gaseous GaMe2(PH3), name: dimethyl(phosphine)gallium; ωB97M-V//ωB97X-D3(BJ); root-mean-square radius of the extra electron's orbital in the fragmented anion: 2.3 Å